Simulation summary

Crystal & Space group & System & Theory & Result \\
\hline
anosovite-type tantalum(V) nitride & - & hydrogen on the nitrogen site, 8f Wyckoff site, 3 Ta neighbours, mean distance 2.01 Å & DFT (r2SCAN) & nearest-neighbor H-Ta distance (charge state +2) 2.07 Å; displacement of H from the lattice site in charge state +2 0.11 Å \\
ferroelectric LiTaO3 & R3c & H on O's site & DFT (r2SCAN) & nearest-neighbor H-Ta distance (charge state 0) 1.97 Å; displacement of H from the lattice site in charge state 0 0.06 Å \\